DFT results

amorphous InGaZnO4, O atom (bonded to 1 In, 1 Ga and 2 Zn; 3.04 Å from the defect) at interstitial H (charge -1; as a hydroxyl; nearest metals Ga at 2.3 Å, Ga at 2.5 Å, Zn at 2.8 Å, In at 2.9 Å and In at 3.0 Å) / r²SCAN (remark: such values missed their lab check; a learned potential made the glass; it may ionize in a larger cell; metals trap two of the electrons, and in HSE06 such forms are almost never as stable as charge +1; includes a lasting rearrangement of the glass) / ¹⁷O quadrupole coupling constant (C_Q) 3.98 MHz / asymmetry parameter η of the electric field gradient tensor 0.18
amorphous Ga2O3, O atom (bonded to 3 Ga; 3.52 Å from the defect) at interstitial H (charge -1; as H on metal; nearest metals Ga at 1.5 Å, Ga at 3.0 Å, Ga at 3.1 Å, Ga at 3.1 Å and Ga at 3.2 Å) / r²SCAN (remark: such values missed their lab check; a learned potential made the glass; usually not the lowest form at this charge; the sign means little, as η is near 1) / ¹⁷O quadrupole coupling constant (C_Q) 4.51 MHz / asymmetry parameter η of the electric field gradient tensor 0.94
amorphous In-Ga-Zn-O (In:Ga:Zn = 2:1:1), O atom (bonded to 1 In, 1 Ga and 1 Zn at 1.84 to 2.12 Å) (the lower in coupling of 2 such), sample 5, generated by quenching, no defect introduced / r2SCAN with semicore states (remark: such values missed their lab check; a learned potential made the glass) / ¹⁷O quadrupole coupling constant (C_Q) 4.86 MHz
amorphous In-Ga-Zn-O (In:Ga:Zn = 2:3:1), O atom (bonded to 1 In, 1 Ga and 1 Zn; 2.54 Å from the defect) at interstitial H (charge -1; as H on metal; nearest metals Ga at 1.6 Å, Zn at 1.7 Å, Ga at 2.5 Å, Ga at 3.0 Å and In at 3.0 Å) / HSE06 on r2SCAN geometries (remark: such values missed their lab check; a learned potential made the glass; usually not the lowest form at this charge; includes a lasting rearrangement of the glass) / ¹⁷O quadrupole coupling constant (C_Q) 5.02 MHz
amorphous In-Ga-Zn oxide (In:Ga:Zn = 1:3:6), O atom (bonded to 1 Ga and 3 Zn at 1.87 to 2.21 Å), defect-free, quenched sample 3 / HSE06 on r2SCAN geometries (remark: such values missed their lab check; a learned potential made the glass; the sign means little, as η is near 1) / ¹⁷O quadrupole coupling constant (C_Q) 3.39 MHz
amorphous In-Ga-Zn oxide (In:Ga:Zn = 3:1:1), O atom (bonded to 1 In and 3 Zn; 3.18 Å from the defect) at an O vacancy (charge 0; the missing O was bonded to 3 In; nearest metals In at 1.7 Å, In at 2.0 Å, In at 2.6 Å, Zn at 3.3 Å and In at 3.6 Å) / LAK on r2SCAN geometries (remark: such values missed their lab check; a learned potential made the glass) / ¹⁷O quadrupole coupling constant (C_Q) -3.27 MHz
amorphous In-Ga-Zn-O (In:Ga:Zn = 1:3:2), O atom (bonded to 1 In and 2 Ga; 2.91 Å from the defect) at an O vacancy holding two H (charge +2; as one H on metal and a hydroxyl; the missing O was bonded to 2 Ga and 1 Zn; nearest metals Ga at 1.9 Å, Ga at 2.0 Å, Zn at 2.9 Å, Ga at 3.3 Å and Ga at 3.3 Å) / HSE06 on r2SCAN geometries (remark: such values missed their lab check; a learned potential made the glass) / ¹⁷O quadrupole coupling constant (C_Q) 5.79 MHz
amorphous In-Ga-Zn oxide (In:Ga:Zn = 1:1:4), O atom (bonded to 1 In and 3 Zn; 3.21 Å from the defect) at interstitial H (charge -1; as H on metal; nearest metals Zn at 1.7 Å, Zn at 1.8 Å, Zn at 2.4 Å, Zn at 2.6 Å and Zn at 2.6 Å) / HSE06 on r2SCAN geometries (remark: such values missed their lab check; a learned potential made the glass; usually not the lowest form at this charge) / ¹⁷O quadrupole coupling constant (C_Q) 2.68 MHz
amorphous In-Ga-Zn-O (In:Ga:Zn = 2:2:1), O atom (bonded to 4 In at 2.05 to 2.33 Å), sample 6, generated by quenching, no defect introduced / r2SCAN with semicore states (remark: such values missed their lab check; a learned potential made the glass) / ¹⁷O quadrupole coupling constant (C_Q) 2.22 MHz
amorphous In-Ga-Zn-O (In:Ga:Zn = 4:2:3), O atom (bonded to 2 In, 1 Ga and 1 Zn; 3.26 Å from the defect) at an O vacancy (charge 0; the missing O was bonded to 3 In and 1 Zn; nearest metals Zn at 1.8 Å, In at 2.1 Å, In at 2.6 Å, In at 2.7 Å and Ga at 3.1 Å) / LAK on r2SCAN geometries (remark: such values missed their lab check; a learned potential made the glass) / ¹⁷O quadrupole coupling constant (C_Q) -2.78 MHz
amorphous In-Ga-Zn-O (In:Ga:Zn = 5:1:6), O atom (bonded to 3 In and 1 Zn at 1.94 to 2.29 Å), sample 1, generated by quenching, no defect introduced / LAK on r2SCAN geometries (remark: such values missed their lab check; a learned potential made the glass) / ¹⁷O quadrupole coupling constant (C_Q) 2.00 MHz
amorphous oxide of In and Ga in the atomic ratio 2:1, O atom (bonded to 2 In and 1 Ga; 2.92 Å from the defect) at an O vacancy holding one H (charge +1; as H on metal; the missing O was bonded to 2 In and 1 Ga; nearest metals In at 1.9 Å, In at 2.1 Å, Ga at 2.6 Å, Ga at 3.1 Å and Ga at 3.3 Å) / r²SCAN (remark: such values missed their lab check; a learned potential made the glass) / ¹⁷O quadrupole coupling constant (C_Q) 5.39 MHz / asymmetry parameter η of the electric field gradient tensor 0.73
amorphous In-Ga-Zn-O (In:Ga:Zn = 3:1:2), O atom (bonded to 4 In; 2.90 Å from the defect) at an O vacancy holding one H (charge +1; as H on metal; the missing O was bonded to 3 In and 1 Zn; nearest metals Zn at 2.0 Å, In at 2.2 Å, In at 2.5 Å, In at 2.5 Å and In at 3.6 Å) / LAK on r2SCAN geometries (remark: such values missed their lab check; a learned potential made the glass) / ¹⁷O quadrupole coupling constant (C_Q) 2.63 MHz
amorphous In-Ga-Zn-O (In:Ga:Zn = 10:1:1), O atom (bonded to 3 In at 2.04 to 2.10 Å) (the lower in coupling of 2 such), sample 4, generated by quenching, no defect introduced / LAK on r2SCAN geometries (remark: such values missed their lab check; a learned potential made the glass) / ¹⁷O quadrupole coupling constant (C_Q) 4.15 MHz
amorphous In2O3, O atom (bonded to 4 In; 3.58 Å from the defect) at interstitial H (charge -1; as a hydroxyl; nearest metals In at 2.4 Å, In at 2.5 Å, In at 2.6 Å, In at 2.8 Å and In at 3.1 Å) / LAK on r2SCAN geometries (remark: such values missed their lab check; a learned potential made the glass; the structure isn't a minimum in HSE06; metals trap two of the electrons, and in HSE06 such forms are almost never as stable as charge +1; includes a lasting rearrangement of the glass; the sign means little, as η is near 1) / ¹⁷O quadrupole coupling constant (C_Q) -1.96 MHz
amorphous In-Ga-Zn-O (In:Ga:Zn = 1:1:2), O atom (bonded to 1 In and 2 Zn at 1.83 to 2.04 Å), sample 4, generated by quenching, no defect introduced / r²SCAN (remark: such values missed their lab check; a learned potential made the glass) / ¹⁷O quadrupole coupling constant (C_Q) 2.91 MHz / asymmetry parameter η of the electric field gradient tensor 0.71